First-principles data

r2SCAN+rVV10 predicts that the band of the antisymmetric C-H stretch of CH3 bonded to Si (6 modes per cell) at the reacting site before the step O-H* + HfCl4 → O-HfCl3* + HCl on (101)-oriented α-cristobalite SiO₂ with 2.4 O–TMS and 2.4 OH surface groups per 100 Å² (in-plane cell area of 1.6 nm²) (remark: not checked against measurements; one of several forms of this termination) has an infrared intensity (per cell, field normal to the surface) of 10 km/mol.
rev-vdW-DF2 gives the band of the wag of GeH2 bonded to Ge (one mode per cell) at the reacting site after the step Ge2H6(g) → Ge2H5* + H* (at neighbouring atoms of two dimers in one row (bare Si and bare Ge)) on clean Si(001)-(2×1) surface (in-plane cell area of 2.4 nm²) (remark: not checked against measurements; the product may have lower forms) an infrared intensity (per cell, field normal to the surface) of 16 km/mol.